Calculated properties

Compound  Space group  System  Method  Remark  Formation energy [eV]
Ga4TeSe2S  P3m1, trigonal  neutral Se-on-S antisite (SeS), 32-atom supercell, referenced to the pure elements  LDA  doubtful: it includes the strain energy of another functional's geometry  0.2